{"formula": "single Pd-for-Ni substitution (site depth 4.4 Å) in Ni-terminated δ-Ni2Si(100)", "case": "b < a < c setting", "xc": "rev-vdW-DF2", "remark": "this method missed its lab check on pure metals; the clean slab may be magnetic", "ΔE for host + Pd(s) → host with Pd replacing one Ni + Ni(s, ferromagnetic) [eV]": 0.05}
{"formula": "single Zr_Si substitutional defect in the first atomic layer of tetragonal MoSi2(110) with mixed Mo/Si termination", "xc": "RPBE on rescaled rev-vdW-DF2 geometries", "remark": "the same calculation in rev-vdW-DF2 missed its lab check on pure metals", "ΔE_sub (Zr from Zr(s), Si to Si(s)) [eV]": -0.09, "energy change on moving the impurity to this site from an equivalent site 4.5 Å below the surface [eV]": -1.99}